With GGA-PBE, we obtain for Mg6 N1 P1 Zn2 [P4/mmm] (fixed Mg₆Zn₂BN cell) a bulk modulus of 81 GPa. Calculations on TiSi [Cmmm] (+1.12% shear strain between [010] and [001]) with LDA yield an electronic density of states near the Fermi level (within about 0.2 eV) of 0.540 states/eV per atom, a mean Fermi speed of 4.535 10⁵ m/s, a strain energy of 0.001 meV/atom and a shear stress τ of 0.054 GPa. With PBEsol+D3(BJ), we obtain for Hg2 Sr1 [P6/mmm] an electronic density of states near the Fermi level (within about 0.2 eV) of 0.612 states/eV per atom. Calculations on Co2 In1 Sb1 [P2₁] (-0.75% uniaxial strain parallel to [001]) with PET-MAD-S 1.6 (machine-learned potential) yield a volume of 15.3 Å³ per atom.